| crystal | space group | system | method | remark | result |
|---|---|---|---|---|---|
| 4H-SiC(0001):OH, with a 1:1 ratio of OH to top-layer Si atoms | - | ordered monolayer of the silanetriol C11H26O3Si (O-H* + R-Si(OH)3 → O-Si(OH)2R* + H2O, R = undecyl), 3.49 molecules per nm², 2 per cell | BEEF-vdW on rev-vdW-DF2 geometries | this kind of calculation missed its lab check; on the hexagonally stacked one of this polytype's two terraces; such changes were mostly too negative; the silanes aren't cross-linked; the uncoated slab has two close forms, which differ in work function | ΔWF upon coating (vacuum-level offset, band bending not included) 0.52 eV |
| the reaction SiH2I2* → SiHI2* + H* on Ni/Si-terminated NiSi(111) precovered with 1.9 Me-amd per nm² | - | 1.54 nm² cell, Me-amd: N,N'-dimethylacetamidinate | harmonic transition-state theory on r2SCAN+rVV10//rev-vdW-DF2 | the same calculation in rev-vdW-DF2 missed its lab check on clean surfaces' barriers; a pose with a barely broken bond is lower; an adsorbed state may be short-lived; it may split as it lands; the layer rearranges into a higher form than its reference, and a lower one may exist; the search may have missed a lower arrangement of the layer; getting through the layer probably has a higher barrier; only an estimate, as no saddle converged | decadic logarithm of the forward rate coefficient in s⁻¹ at 200 °C 12.8; decadic logarithm of the forward rate coefficient in s⁻¹ at 300 °C 12.8; decadic logarithm of the forward rate coefficient in s⁻¹ at 400 °C 12.8 |
| B1 magnesia | - | oxygen interstitial, net spin 1 μB at charge +1 and 0 μB at charge 0 | HISS | the carrier changes its orbital on the way; from an extrapolated curve; such barriers missed their lab check, and real ones can be far lower | classical hole-capture energy barrier from the crossing of the configuration-coordinate curves, initial charge 0 0.05 eV |
| OH-terminated α-cristobalite SiO2(101) with 4.9 single Si-OH groups per nm² | - | band of the O-H stretch of weakly hydrogen-bonded OH bonded to Si (the higher in wavenumber of 2 such; one mode per cell) at the reacting site before the step Hf-O-H* + TiCl4 → Hf-O-TiCl3* + HCl (earlier: HfCl4 binds at O-H and loses Cl as HCl, then H2O replaces the grafted group's Cl with OH, releasing HCl (three times)), 1.6 nm² cell | r2SCAN+rVV10 | such values missed their lab check in r2SCAN+rVV10; rough for a hydrogen-bonded group | anharmonic frequency (Morse estimate) 3586 cm^-1 |
| H-terminated Si(111) (one H per surface Si atom) | - | etch step (*Si)SiI3 + HI(g) → *SiH + SiI4(g) (HI breaking the last Si-Si back bond; once the site has reacted with 2 HI), 1.15 nm² cell | HSE06-D3(BJ)//r2SCAN+rVV10 with a ωB97M-V cluster correction | not checked against measurements | E_ads = E(surface + reactant) − E(surface) − E(reactant) -0.30 eV |
| atomic H adsorbed on Al-terminated RuAl(100) precovered with 16.1 H per nm² | - | 1.61 nm² cell | r2SCAN+rVV10//rev-vdW-DF2 | the same calculation in rev-vdW-DF2 missed its lab check on clean surfaces; the layer rearranges into a higher form than its reference, and a lower one may exist; the clean surface's cell may differ in width | shift in adsorption energy vs. the clean surface (positive if weaker) -0.09 eV |
| titanium disilicide | Cmcm, orthorhombic | substitutional germanium impurity at the titanium site | PBEsol on r2SCAN geometries | not checked against measurements | Ge impurity formation energy, referenced to bulk Ge and bulk Ti 4.85 eV |
| hydroxylated monoclinic HfO2(001), with 7.6 bridging OH per nm² | - | reaction O-H* + (O)2Zr(C5H5)(NMe2)* → (O)3Zr(C5H5)* + HNMe2 (later ligand exchange; following O-H* + ZrCp(NMe2)3 → O-Zr(C5H5)(NMe2)2* + HNMe2 and then O-H* + O-Zr(C5H5)(NMe2)2* → (O)2Zr(C5H5)(NMe2)* + HNMe2; the grafted Zr is bonded to three O of the surface), 1.06 nm² cell | rev-vdW-DF2//r2SCAN+rVV10 | r2SCAN+rVV10 missed its lab check on barriers; a higher saddle may lie on the way; the path ends above the lowest product, and the step's own rise may be far lower | overall barrier for reaction and desorption, taken as the largest uphill energy difference from any earlier to any later state 1.66 eV |
| bare Ir(111) surface | - | C atom (in C11H10Co2O5; bonded to H, C and 2 Co) of the adsorbed product of the step CCTBA → CO* + C11H10Co2O5* (CCTBA dissociates at its Co-C bond), coverage 0.98 per nm² | r2SCAN ΔSCF on r2SCAN+rVV10 geometries | not checked against measurements; the product may have lower forms | initial-state part of the C 1s shift (relative to C bonded to H, C and 2 Co in gaseous CCTBA, after adding the adsorbate-free surface's work function) 0.69 eV |
| ZnS (wurtzite), Ca content 25% of cation sites | - | stress-free, one quasi-random Zn36Ca12S48 cell, single domain | r²SCAN | not checked against measurements | piezoelectric stress coefficient e33 0.84 C/m2; piezoelectric stress coefficient e31 -0.33 C/m2; piezoelectric stress coefficient e15 -0.22 C/m2; clamped-film piezoelectric coefficient e31,f -0.74 C/m2 |
| O2 adsorbate on a hydroxylated monoclinic ZrO2(001) surface with a bridging OH coverage of 7.5 per nm² | - | coverage 0.93 per nm², intact | r2SCAN+rVV10 | not checked against measurements | ΔE_ads (negative means binding) -0.22 eV |
| amorphous In-Ga-Zn oxide (In:Ga:Zn = 2:3:1) | - | H atom (of a hydroxyl; nearest O at 0.984 and 1.78 Å; its O has Zn at 1.99 Å (which has 5 O), In at 2.12 Å (5 O)) at interstitial H (charge -1; as a hydroxyl; nearest metals Zn at 2.4 Å, Ga at 2.6 Å, In at 2.7 Å, In at 2.8 Å and Ga at 3.0 Å) | r²SCAN | such values missed their lab check, which had only other elements; a learned potential made the glass; it may ionize in a larger cell; metals trap two of the electrons, and in HSE06 such forms are almost never as stable as charge +1 | ²H C_Q 0.233 MHz; η (EFG) 0.07 |
| 2H-WSe2 (P63/mmc) with Cl on 2.08% of the Se sites (6.7×10²⁰ cm⁻³) | - | bulk layered crystal, periodic array of neutral dopants, at the undoped r2SCAN+rVV10 lattice, no spin-orbit coupling | r2SCAN on r2SCAN+rVV10 geometries | not checked against measurements | electron–dopant scattering potential (rms matrix element × cell volume) for states 0.64 Å⁻¹ apart and 0.01 eV from the band edge 38 eV Å³ |
| zincite (zinc(II) oxide) | - | substitutional technetium impurity at the zinc site, net spin 3 μB at charge +2 and 4 μB at charge +1, in a metastable form at charge +2 | HSE | from an extrapolated curve; such values missed their lab check | Franck–Condon shift dFC in charge state +1, from the geometry of charge state +2 1.19 eV; Huang–Rhys S of the final charge state +1 after a vertical transition at the geometry of charge state +2 33 |
| a-InGaZnO (In:Ga:Zn = 2:1:3) | - | Zn atom (bonded to 4 O; 2.64 Å from the defect) at an O vacancy holding one H (charge -1; as H on metal; the missing O was bonded to 3 In and 1 Zn; nearest metals In at 2.0 Å, In at 2.1 Å, Zn at 2.4 Å, Zn at 3.2 Å and Zn at 3.2 Å) | HSE06 on r2SCAN geometries | such values missed their lab check; a learned potential made the glass; it may ionize in a larger cell; metals trap two of the electrons, and in HSE06 such forms are almost never as stable as charge +1; includes a lasting rearrangement of the glass | ⁶⁷Zn quadrupolar coupling constant C_Q 19.7 MHz |
| perovskite phase of KTaO3 | - | (110) film at +2% biaxial strain, space group Cmm2, pseudocubic axes a ≤ b | GGA-PBEsol | not checked against measurements; the cell is polar, so this may be a frozen ferroelectric's response; the soft mode is very sensitive to the pseudopotentials | ionic polarization calculated from formal charges 15.1 μC cm⁻² |
| In-Ga-O in the amorphous phase (In:Ga at. ratio 1:2) | - | O atom (bonded to 2 In and 1 Ga; 2.65 Å from the defect) at an O vacancy holding one H (charge -1; as H on metal; the missing O was bonded to 1 In and 3 Ga; nearest metals Ga at 1.4 Å, Ga at 2.0 Å, Ga at 2.3 Å, In at 3.1 Å and Ga at 3.3 Å) | r²SCAN | not checked against measurements; a learned potential made the glass; metals trap two of the electrons, and in HSE06 such forms are almost never as stable as charge +1; without the cell's charged background, about 0.2 eV higher per unit of positive charge; with the core hole its sign may differ | ΔEB(O 1s, initial state) with respect to the pristine-film O average -0.23 eV; initial-state contribution to the O 1s binding energy shift, referenced to the same atom with no defect present 0.19 eV |
| indium(III) phosphide | F-43m, cubic | interstitial Ni at the core of the 30° Shockley partial dislocation with P core atoms, Burgers vector 1/6⟨112⟩, line along ⟨110⟩, glide plane (111), core structure: glide set, with its core atoms paired along the line, one defect per 16.7 Å of line | dielectric-dependent r2SCAN hybrid on r2SCAN geometries | the same calculation in r2SCAN missed its lab check in Si; includes the potential of a charged line, which depends on the cell | defect–dislocation binding energy at midgap EF, q = -1 at the core and q = +1 in the bulk, positive for attraction 0.65 eV |
| an extra Ir atom in amorphous SiO2 of ordinary density, built by bond switching | - | mean over cells' lowest sites | r²SCAN | not checked against measurements; the glass is a bond-switching model | (2+/1+) charge transition level above the VBM 1.19 eV; (1+/0) charge transition level above the VBM 2.34 eV; (0/1-) charge transition level above the VBM 4.25 eV |
| clean alpha-Al2O3 (1-102) | - | ordered monolayer of the amine C8H19N (R-NH2 → RNH2*, R = octyl), 4.11 molecules per nm², 1 per cell | optB88-vdW on rev-vdW-DF2 geometries | not checked against measurements | energy of reaction per attached molecule starting from the unfunctionalised substrate and the gas (negative if downhill) -2.67 eV |
| the reaction HfH(cyclo[CCHCHCHCH])* → HfH* + cyclo[CCHCHCHCH]* on Hf/N-terminated HfN(100) | - | - | optB88-vdW//rev-vdW-DF2 | this method puts whole depositions too far uphill | ΔE of reaction with adsorbates at infinite separation 1.69 eV |
| single Co adatom on the Ta(110) surface alloy with 25 at.% Cu in the outermost layer | - | - | GGA-PBEsol | not checked against measurements; the adatom is metastable, as it's lower once it enters or rearranges the surface; functionals disagree on its spin; the added element's arrangement is assumed | lowest hopping diffusion barrier 0.861 eV |
| PtAl2 | Fm-3m | interstitial C, another low site, C takes a site of Pt and pushes that atom out, C next to 6 Al, host Pt displaced off the lattice sites, 0.60 Å from the nearest ideal Pt site | r²SCAN | - | shortest C-Al interatomic distance 2.11 Å |
| an O vacancy with added 2 H near the interface of monoclinic HfO2(001) on amorphous SiO2 | - | 0.2 Å into the monoclinic HfO2 from interface 1 | HSE | one site in one model; this method missed its lab check | Fermi-contact term A_iso for Hf-177, atom of highest spin density, q = -1 227.9 MHz |
| the reaction Si3H8* → SiH3SiHSiH3* + H* on Ni-terminated δ-Ni2Si(100) (axes b < a < c) precovered with 5.7 CO per nm² | - | 1.05 nm² cell | r2SCAN+rVV10//rev-vdW-DF2 | not checked against measurements; the layer rearranges into a higher form than its reference, and a lower one may exist; it may split as it lands; an adsorbate has partly split | ΔE of reaction with adsorbates at infinite separation -0.71 eV |
| S-doped GaAlAs2 (P-4m2, 3.12% of As sites substituted, 6.8×10²⁰ cm⁻³) | - | ordered alloy, periodic array of neutral dopants, at the undoped r2SCAN lattice, no spin-orbit coupling | LAK on r2SCAN geometries | the same calculation in HSE06 missed its lab check | m*_opt ∥ c (undoped host, rigid bands, same n) 0.395 m_0; optical effective mass perpendicular to the c axis (undoped host, rigid bands, same electron concentration) 0.337 m_0 |
| elementary step SiH4* → SiH3* + H* on CoSi(100) (Co/Si termination) precovered with 1.9 ethylcyclopentadienyl (EtCp) per nm² | - | 1.56 nm² cell | harmonic transition-state theory on RPBE//rev-vdW-DF2 | it may split as it lands; the saddle has no imaginary mode on a rigid slab; the saddle is mainly another motion than the bond's breaking | decadic logarithm of the forward rate coefficient in s⁻¹ at 200 °C 11.3; decadic logarithm of the forward rate coefficient in s⁻¹ at 300 °C 11.4; decadic logarithm of the forward rate coefficient in s⁻¹ at 400 °C 11.5 |
| polar orthorhombic (Pca21) Hf0.5Zr0.5O2 with Ba on 6.25% of the cation sites and compensating vacancies on 3.12% of the O sites | - | (111) film at 0% biaxial strain, one quasi-random Hf15Zr15Ba2O62 cell, lowest unconstrained path found for polarization reversal in 32 formula units | r2SCAN+rVV10 | not checked against measurements; the path passes a structure below both polar states | ΔEsw (switching barrier) 23.4 meV per formula unit |
| hexagonal germania | - | nitrogen-nitrogen pair (N_O–N_O), charge +1, C1 symmetry, local vibrational mode: the 2nd highest of 5, in a phonon gap | r²SCAN | its lab check passed, but had no case like this | Δω_harm (¹⁴N → ¹⁵N at both defect N sites) -8.9 cm^-1; ¹⁶O → ¹⁸O isotope shift of the harmonic frequency for a nearby O atom -7.3 cm^-1 |
| amorphous Ga-Zn oxide (Ga:Zn = 5:1) | - | O atom (bonded to 3 Ga; 2.83 Å from the defect) at an O vacancy holding one H (charge +1; as H on metal; the missing O was bonded to 3 Ga; nearest metals Ga at 1.8 Å, Ga at 2.3 Å, Ga at 3.1 Å, Zn at 3.1 Å and Ga at 3.5 Å) | HSE06 on r2SCAN geometries | such values missed their lab check; a learned potential made the glass | ¹⁷O quadrupole coupling constant (C_Q) 6.10 MHz |
| amorphous Ga-Zn oxide (Ga:Zn = 1:2) | - | O atom (neighbours Zn at 1.89 Å (which has 4 O), Zn at 2.02 Å (4 O), Zn at 2.07 Å (4 O), Zn at 2.16 Å (4 O)), defect-free, quenched sample 7, rearranged to a lower form, 1 eV broadening, energy scale calibrated to ZnO's measured peak | r2SCAN with a full core hole | not checked against measurements; a learned potential made the glass | X-ray absorption cross-section σ at O K-edge peak 1 of 4 1.03 Mb; σ_abs at O K-edge peak 2 of 4 0.92 Mb; σ_peak (O K-edge XAS, peak 3 of 4) 0.52 Mb; oxygen K-edge X-ray absorption cross section at peak 4 of 4 0.45 Mb |
| a shorted capacitor of wurtzite AlN (0001) between Pt(111) electrodes | - | 8 cation planes thick, fcc Pt strained to fit the film, abrupt single-domain model, with 1/3 H added for each outermost cation at its top interface, polarized away from the top interface | PBEsol on r2SCAN+rVV10 geometries | not checked against measurements; an electrode reconstructed | out-of-plane electric field Ez inside the film (negative if antiparallel to P) 0.5 MV/cm |